Relaxed structures from a DFT study of the aqueous equilibrium [Sr(C3H2O4)(H2O)7] ⇌ [Sr(C3H2O4)(OH)(H2O)5]⁻ + H2O + H⁺; ligand, in any protonation state: malonate

They can include metastable forms and fragments. Learned potentials proposed many of the starting structures.

A dissolved species (3 C, 13 H, 10 O and 1 Sr atoms, charge -1, singlet), relaxed in B3LYP-D4 in a continuum of water:
27
pbc="F F F"
Sr 0.278 0.412 -0.083
O -2.134 -0.56 -0.087
C -1.881 -1.312 -1.077
O -0.881 -1.108 -1.834
C -2.752 -2.527 -1.317
C -2.296 -3.774 -0.528
O -1.229 -3.72 0.153
O -3.028 -4.79 -0.621
H -2.743 -2.796 -2.385
H -3.791 -2.314 -1.027
O 1.167 2.113 -1.898
O 0.964 1.229 2.346
O 0.682 -1.962 0.759
O 1.878 2.942 0.533
O -0.77 2.799 0.371
O 2.933 0.574 -0.053
H 1.525 2.666 -1.146
H 0.528 2.678 -2.359
H 1.438 1.988 1.895
H 1.646 0.743 2.831
H -0.043 -2.614 0.54
H 0.987 -2.188 1.649
H 2.384 3.744 0.725
H -1.251 2.972 1.194
H 0.161 3.132 0.522
H 2.817 1.528 0.227
H 3.411 0.144 0.672

A dissolved species (3 C, 11 H, 9 O and 1 Sr atoms, charge -1, singlet), relaxed in B3LYP-D4 in a continuum of water:
24
pbc="F F F"
Sr 0.113 0.189 0.64
O 0.926 -1.507 -0.986
C 0.62 -1.955 -2.137
O 1.02 -3.046 -2.602
C -0.328 -1.114 -3.017
C -0.418 0.327 -2.536
O -1.163 0.564 -1.533
O 0.309 1.197 -3.089
H 0.018 -1.167 -4.058
H -1.319 -1.592 -2.957
O -1.416 2.08 1.491
O 0.553 -1.328 2.684
O -1.763 -1.483 1.564
O 1.704 0.971 2.639
O 1.597 1.858 -0.718
H -2.237 2.33 1.039
H -2.497 -1.178 2.118
H 1.223 1.867 -1.63
H 1.418 1.586 3.331
H 1.102 -2.125 2.698
H 1.7 2.788 -0.464
H -0.97 -1.604 2.183
H -1.568 2.285 2.426
H 1.375 0.054 2.915

A dissolved species with 12 outer waters (3 C, 35 H, 21 O and 1 Sr atoms, charge -1, singlet), relaxed in B3LYP-D4 in a continuum of water:
60
pbc="F F F"
Sr 1.225 -0.357 0.918
O 2.185 -2.164 -0.515
C 2.155 -2.624 -1.694
O 2.962 -3.474 -2.144
C 1.03 -2.137 -2.63
C 0.706 -0.673 -2.393
O -0.082 -0.389 -1.433
O 1.278 0.204 -3.092
H 1.318 -2.312 -3.672
H 0.145 -2.75 -2.397
O -0.053 1.933 1.178
O 1.89 -1.616 2.986
O -0.971 -1.459 1.841
O 2.864 1.242 2.304
O 2.623 1.169 -0.763
H -0.745 2.081 0.5
H -1.693 -0.923 2.245
H 2.235 1.13 -1.659
H 2.786 2.163 1.987
H 2.811 -1.87 3.137
H 2.547 2.101 -0.47
H -0.748 -2.166 2.496
H -0.479 1.986 2.074
H 2.473 1.227 3.202
O -2.189 -1.962 -0.59
H -1.834 -2.002 0.326
H -1.459 -1.489 -1.054
O -0.996 1.774 3.705
H -1.736 1.166 3.49
H -0.257 1.21 4.037
O -3.541 0.388 0.012
H -3.185 -0.502 -0.232
H -2.83 0.998 -0.312
O 3.766 -3.104 -4.785
H 3.465 -3.3 -3.869
H 3.556 -2.149 -4.896
O -3.039 0.17 2.685
H -3.794 -0.238 3.135
H -3.323 0.312 1.744
O -3.172 2.56 -3.227
H -3.414 3.497 -3.273
H -3.971 2.102 -2.866
O -1.535 1.889 -1.114
H -0.975 1.122 -1.393
H -2.034 2.193 -1.909
O -5.2 1.085 -2.079
H -5.958 1.589 -1.747
H -4.7 0.806 -1.272
O 3.101 -0.378 -5.012
H 3.868 0.176 -4.803
H 2.442 -0.184 -4.294
O 1.283 0.4 4.478
H 1.534 -0.464 3.984
H 1.484 0.253 5.413
O 0.076 -3.336 3.522
H 0.877 -2.706 3.38
H -0.169 -3.238 4.454
O 2.13 3.482 0.751
H 2.041 4.444 0.694
H 1.225 3.118 0.916

A dissolved species with 12 outer waters (3 C, 37 H, 22 O and 1 Sr atoms, charge -1, singlet), relaxed in B3LYP-D4 in a continuum of water:
63
pbc="F F F"
Sr 0.047 1.262 -0.41
O -2.132 -0.085 -1.345
C -1.464 -1.147 -1.484
O -0.198 -1.126 -1.59
C -2.154 -2.499 -1.448
C -1.778 -3.275 -0.179
O -1.563 -2.622 0.882
O -1.721 -4.534 -0.25
H -1.87 -3.089 -2.33
H -3.246 -2.37 -1.45
O 0.054 1.837 -3.015
O 0.08 2.755 1.887
O -1.206 0.015 1.53
O 2.05 2.811 -0.595
O -1.552 3.444 -0.609
O 1.957 -0.28 0.428
H 0.784 2.407 -3.299
H -0.762 2.339 -3.245
H 0.363 3.641 1.584
H 0.758 2.467 2.542
H -1.418 -0.912 1.27
H -0.66 -0.08 2.344
H 2.483 2.882 -1.457
H -2.119 3.438 0.196
H -0.882 4.148 -0.438
H 2.675 0.218 0.866
H 1.713 -1.038 1.005
O 0.688 4.86 0.114
H 1.33 4.135 -0.233
H 1.107 5.718 -0.04
O -4.153 1.013 -2.868
H -3.646 1.827 -3.069
H -3.526 0.503 -2.309
O 2.52 -4.16 0.169
H 3.454 -3.902 0.171
H 2.16 -3.814 -0.686
O 2.123 1.787 3.444
H 2.506 2.278 4.186
H 2.78 1.841 2.697
O 1.359 -3.218 -2.116
H 0.755 -2.445 -1.92
H 1.959 -2.912 -2.812
O 3.581 1.831 1.207
H 3.037 2.284 0.452
H 4.508 2.082 1.09
O -2.365 3.185 -3.171
H -2.5 4.025 -3.635
H -2.183 3.419 -2.225
O -0.365 -5.682 1.847
H -0.876 -5.258 1.112
H 0.18 -4.961 2.198
O -0.3 -5.468 -2.453
H 0.339 -4.724 -2.455
H -0.901 -5.226 -1.713
O 1.074 -2.537 1.847
H 0.156 -2.632 1.512
H 1.614 -3.165 1.309
O -2.653 3.151 1.925
H -2.877 3.969 2.394
H -1.703 2.987 2.133
O 0.514 -0.466 3.694
H 1.162 0.27 3.633
H 0.901 -1.202 3.179
